First-principles data

At the PBEsol + Landauer transport level, Ti substituting for Ru at the Σ3 (111)[1-10] symmetric tilt grain boundary in CsCl-type RuAl (6.49 solute atoms per nm²) (remark: the same calculation in r2SCAN missed its lab check on pure metals' clean boundaries; may not be converged) shows a specific resistance added to the clean boundary's of 3.02 fΩ m², a specific resistance of 4.52 fΩ m², a mean electron reflection probability of 86.2 % and a Landauer conductance per area of 0.1908 ×10¹⁵ S/m². At the r2SCAN on r2SCAN+rVV10 geometries level, the reaction Ta-O + NH3 → Ta-NH2 + H-O of one molecule with one Ta-O bond in non-crystalline Ta<sub>2</sub>O<sub>5</sub> (single 2.04 Å bond picked for low TS energy, attacked Ta 6-fold coordinated by O, leaving O 2-fold coordinated by Ta, bond angle at that O 159°) (remark: barely checked against measurements; a learned potential made the glass; other bonds change too; probably about 0.2 eV too low, to judge by coupled cluster on molecules; the search is unsure in glasses with a metal; the attacked bond doesn't fully break; a higher saddle may lie on the way) shows an activation barrier (from the molecule's lowest state beside the bond) of 0.75 eV.